DFT results

amorphous SiO₂ with 4.1 OH groups/nm², O atom (in C8H20HfO4; bonded to C and Hf; one of 3 alike) of reacted Hf(OEt)4 (split into C6H15HfO3 (on O) and C2H5O (on Si)), surface concentration Γ = 0.34 nm⁻² | PBEsol ΔSCF on r2SCAN+rVV10 geometries (remark: not checked against measurements; one small patch, and a learned potential made the glass; the surface is metastable, as it has a lower form; other products may be lower) | core-level O 1s binding-energy shift (relative to O bonded to C and Hf in gaseous Hf(OEt)4): -0.27 eV
amorphous InGaZnO4 (cooled at 270 K/ps), O atom (neighbours Zn at 1.90 Å (which has 4 O), Zn at 1.97 Å (4 O), Zn at 2.01 Å (4 O), In at 2.27 Å (6 O)), defect-free, quenched sample 3 | r2SCAN ΔSCF (remark: not checked against measurements; a learned potential made the glass) | oxygen 1s core-level binding energy minus its mean value in the film without defects: 0.22 eV
In-Ga-Zn oxide (amorphous, 4:2:3 metal atomic ratio), O atom (of a hydroxyl; neighbours Zn at 1.97 Å (which has 4 O), In at 2.15 Å (5 O), Zn at 2.24 Å (4 O); H at 1.005 Å; 1.0 Å from the defect) at interstitial H (charge +1; as a hydroxyl; nearest metals Zn at 2.4 Å, In at 2.5 Å, Zn at 2.6 Å, In at 2.7 Å and Ga at 3.0 Å) | LAK ΔSCF on r2SCAN geometries (remark: a learned potential made the glass; without the cell's charged background, about 0.2 eV higher per unit of positive charge) | oxygen 1s core-level binding energy minus its mean value in the film without defects: 1.63 eV
HfO2/nitrided SiO2 on Si(001), O atom (bonded to 2 Si at 1.65 to 1.66 Å with an angle of 142°; 1.7 Å from the defect's centre; 0.1 Å into the amorphous SiO2 from the Si/SiO2 interface at the channel's upper face) at a Si dangling bond (backed by two Si and one O) (charge 0; spin moment 1 μB; 0.4 Å into the Si from the Si/SiO2 interface at the channel's upper face) in a stack | PBEsol ΔSCF on HSE06 geometries (remark: atoms' shifts narrowly missed their lab check; one small model of the interface; the mean of any spin-split line) | EB(O 1s) − mean EB(O 1s, interior of defect-free a-SiO₂ on the upper channel face): -0.89 eV
In-Ga-Zn oxide (amorphous, 1:3:6 metal atomic ratio), hydroxyl's O at interstitial H (charge +1) | HSE06 ΔSCF on r2SCAN geometries (remark: a learned potential made the glass; without the cell's charged background, about 0.2 eV higher per unit of positive charge; some sites aren't minima in HSE06; some sites include a lasting rearrangement of the glass) | mean O 1s core-level binding-energy shift over 15 sites (relative to the O mean in the defect-free film): 1.38 eV | ΔBE(O 1s) relative to the O mean in the defect-free film (min of 15 sites): 0.47 eV | O 1s core-level shift (CLS) from the mean O 1s BE of the defect-free film, maximum across 15 sites: 2.11 eV | ΔEB(O 1s) averaged over the 3 sites with a first coordination shell of 1 Ga and 1 Zn, measured from the mean O value in the film without defects: 1.64 eV | ΔEB(O 1s) averaged over the 3 sites with a first coordination shell of 1 In and 2 Zn, measured from the mean O value in the film without defects: 1.03 eV | O 1s XPS binding-energy shift from the element's average in the defect-free film (mean over the 3 sites 3-fold coordinated by Zn): 1.55 eV
baddeleyite (zirconia), Y replacing Zr, charge -1, atom: O with 2 Zr at 2.00 to 2.10 Å and 1 Y at 2.18 Å, 2.2 Å from the defect | HSE06 ΔSCF on r2SCAN geometries (remark: such values missed their lab check) | O 1s BE shift referenced to the same crystallographic site in the pristine host: -0.50 eV | O 1s XPS chemical shift vs. the mean of all oxygen sites in the defect-free crystal: -0.75 eV
ZnO(0001) (wurtzite, hydroxylated, 5.6 bridging OH/nm²), O atom (in ClMoO2; bonded to Mo, and to Zn of the surface) of the adsorbed product of the step O-H* + MoO2Cl2 → O-MoO2Cl* + HCl, surface concentration Γ = 0.92 nm⁻² | r2SCAN ΔSCF on r2SCAN+rVV10 geometries (remark: not checked against measurements; the slab has an unscreened polarization field; the product may have lower forms; less sure, as electrons probably drifted into a level that the hole pulls down) | O 1s core-level shift with respect to Mo-bound O in gaseous MoO₂Cl₂: -4.79 eV | final-state contribution to the O 1s core-level shift relative to O bonded to Mo in gas-phase MoO₂Cl₂: -1.48 eV
In-Ga-Zn oxide (amorphous, 1:2:1 metal atomic ratio), O atom (neighbours Ga at 1.82 Å (which has 4 O), In at 2.06 Å (4 O), In at 2.24 Å (5 O); 3.21 Å from the defect) at an O vacancy (charge +2; the missing O was bonded to 2 Ga and 1 Zn; nearest metals Zn at 2.1 Å, Ga at 2.7 Å, Ga at 2.9 Å, Ga at 3.3 Å and Ga at 3.3 Å) | HSE06 ΔSCF on r2SCAN geometries (remark: not checked against measurements; a learned potential made the glass; includes a lasting rearrangement of the glass; without the cell's charged background, about 0.2 eV higher per unit of positive charge) | oxygen 1s core-level binding energy minus its mean value in the film without defects: -0.42 eV
orthorhombic Hf₀.₅Zr₀.₅O₂ MIM structure (W(001) electrodes, O excess of 6.0 atoms/nm²), O atom (bonded to 1 W at 2.05 Å and 2 Zr at 2.14 to 2.19 Å; 2.6 Å from the defect's centre; 2.0 Å into the orthorhombic Hf0.5Zr0.5O2 from the electrode's outer plane that the polarization points towards) at H on O's site (1.1 Å outside the electrode's outer plane that the polarization points towards) in a stack | PBEsol ΔSCF on r2SCAN geometries (remark: atoms' shifts narrowly missed their lab check; one small model of the interface; the stack has a lower, rebuilt form; includes a wider rearrangement of the stack) | O 1s chemical shift relative to the same atom in the absence of the defect: 0.35 eV | O 1s core-level shift in the initial-state approximation, with respect to the same atom in the absence of the defect: 0.49 eV | final-state component of the O 1s CLS vs. the same atom in the defect-free cell: -0.14 eV
bare Mo(110) surface, O atom (in C5MoO5; bonded to C, and to 3 Mo of the surface) of the adsorbed product of the step Mo(CO)6 → Mo(CO)5* + CO*, surface concentration Γ = 0.89 nm⁻² | RPBE ΔSCF on r2SCAN+rVV10 geometries (remark: not checked against measurements; the product may have lower forms) | core-level shift (CLS) of O 1s, after addition of the surface's pre-adsorption work function, with respect to O bound to C in the free hexacarbonylmolybdenum(0) molecule: -3.35 eV
(110)Si/SiO₂ structure (model no. 2), O atom (bonded to 1 Si at 1.53 Å; 0.0 Å from the defect's centre; 3.6 Å into the amorphous SiO2 from the interface) at an O dangling bond (backed by one Si) (charge -1; 3.6 Å into the amorphous SiO2 from the interface) in a stack | PBEsol ΔSCF on HSE06 geometries (remark: atoms' shifts narrowly missed their lab check; one small model of the interface) | O 1s BE shift (reference: mean peak position inside the amorphous SiO₂, defect absent): -4.72 eV | O 1s initial-state shift with respect to the average binding energy in the interior of the amorphous SiO₂ without the defect: -4.06 eV | final-state contribution to the O 1s core-level shift relative to the mean line inside defect-free amorphous SiO₂: -0.66 eV
pristine p(2×2)-reconstructed Si(100) with buckled dimers, O atom (bonded to N, and to Si of the surface) of intact adsorbed Co(CO)3(NO), surface concentration Γ = 0.85 nm⁻² | HSE06 ΔSCF on r2SCAN+rVV10 geometries (remark: not checked against measurements; less sure, as electrons probably drifted into a level that the hole pulls down) | O 1s core-level shift with respect to N-bound O in gaseous Co(CO)₃(NO): -3.63 eV